| compound | case | method | remark | result |
|---|---|---|---|---|
| a-In–Ga–Zn–O with cation ratio In:Ga:Zn = 2:1:2 | Ga atom (neighbours O at 1.85, 1.85 and 1.86 Å; H at 1.61 Å; nearest metal In at 3.03 Å; 1.61 Å from the defect) at an O vacancy holding one H (charge +1; as H on metal; the missing O was bonded to 2 Ga and 1 Zn; nearest metals Ga at 1.7 Å, Zn at 2.1 Å, Ga at 2.8 Å, Zn at 2.9 Å and In at 3.4 Å) | HSE06 on r2SCAN geometries | such values missed their lab check; a learned potential made the glass; includes a lasting rearrangement of the glass | ⁷¹Ga quadrupole coupling C_Q (eQV_zz/h) -7.3 MHz; EFG asymmetry parameter η 0.65 |
| gallium zinc oxide (amorphous, 2 Ga per 1 Zn) | Ga atom (bonded to 4 O at 1.79 to 1.89 Å), defect-free, quenched sample 4 | LAK on r2SCAN geometries | such values missed their lab check; a learned potential made the glass; the sign means little, as η is near 1 | ⁷¹Ga quadrupole coupling C_Q (eQV_zz/h) -15.0 MHz |
| amorphous In-Ga-Zn oxide (In:Ga:Zn = 1:2:1) | Ga atom (bonded to 4 O at 1.82 to 1.90 Å) (the higher in coupling of 2 such), defect-free, quenched sample 6 | LAK on r2SCAN geometries | such values missed their lab check; a learned potential made the glass | ⁷¹Ga quadrupole coupling C_Q (eQV_zz/h) 16.3 MHz |
| gallium zinc oxide (amorphous, 1 Ga per 2 Zn) | Ga atom (with a share of the trapped electrons; neighbours O at 1.90, 1.96 and 1.97 Å; nearest metal Zn at 2.38 Å; 2.71 Å from the defect) at an O vacancy holding one H (charge -1; as H on metal; the missing O was bonded to 1 Ga and 2 Zn; nearest metals Zn at 1.3 Å, Zn at 2.0 Å, Ga at 2.7 Å, Ga at 3.2 Å and Ga at 3.4 Å) | HSE06 on r2SCAN geometries | such values missed their lab check; a learned potential made the glass; metals trap two of the electrons, and in HSE06 such forms are almost never as stable as charge +1; the sign means little, as η is near 1 | ⁷¹Ga quadrupole coupling C_Q (eQV_zz/h) -21.7 MHz; EFG asymmetry parameter η 0.95 |
| indium gallium oxide (amorphous, 1 In per 2 Ga) | Ga atom (bonded to 4 O; 3.57 Å from the defect) at interstitial H (charge -1; as H on metal; nearest metals Ga at 1.5 Å, Ga at 2.5 Å, Ga at 3.0 Å, Ga at 3.1 Å and Ga at 3.3 Å) | HSE06 on r2SCAN geometries | such values missed their lab check; a learned potential made the glass; usually not the lowest form at this charge | ⁷¹Ga quadrupole coupling C_Q (eQV_zz/h) -16.2 MHz |
| amorphous In-Ga oxide (In:Ga = 1:1) | Ga atom (bonded to 4 O; 3.45 Å from the defect) at an O vacancy holding one H (charge +1; as H on metal; the missing O was bonded to 2 In and 2 Ga; nearest metals Ga at 2.1 Å, In at 2.2 Å, Ga at 2.4 Å, In at 2.9 Å and In at 3.4 Å) | HSE06 on r2SCAN geometries | such values missed their lab check; a learned potential made the glass; the structure isn't a minimum in HSE06 | ⁷¹Ga quadrupole coupling C_Q (eQV_zz/h) -21.2 MHz |
| gallium zinc oxide (amorphous, 5 Ga per 1 Zn) | Ga atom (bonded to 4 O; 3.82 Å from the defect) at interstitial H (charge -1; as a hydroxyl; nearest metals Ga at 2.3 Å, Ga at 2.5 Å, Ga at 2.6 Å, Zn at 2.7 Å and Ga at 2.9 Å) | LAK on r2SCAN geometries | such values missed their lab check; a learned potential made the glass; metals trap two of the electrons | ⁷¹Ga quadrupole coupling C_Q (eQV_zz/h) -11.3 MHz |
| a-In–Ga–Zn–O with cation ratio In:Ga:Zn = 1:3:2 | Ga atom (bonded to 5 O; 3.92 Å from the defect) at an O vacancy with one H 3.6 Å away (charge -1; as H on metal; the missing O was bonded to 1 Ga and 3 Zn; the metals nearest to the vacant site are Zn at 1.2 Å, Ga at 1.6 Å, Zn at 2.4 Å, Ga at 3.0 Å and Ga at 3.5 Å) | LAK on r2SCAN geometries | such values missed their lab check; a learned potential made the glass; metals trap two of the electrons, and in HSE06 such forms are almost never as stable as charge +1 | ⁷¹Ga quadrupole coupling C_Q (eQV_zz/h) -11.8 MHz |